Simulation summary

orthorhombic Sn$_{3}$Ge$_{5}$C$_{2}$ (space group Imm2) by PET-OMAD-S (machine-learned potential) -> elastic Debye temperature 272.9 K
In5Ga2P3Sb4 (space group Cm), Si substituting for In (site 3 of 5), 1 in 15 by LDA (remark: doubtful: it includes the strain energy of another functional's geometry) -> substitution energy 0.66 eV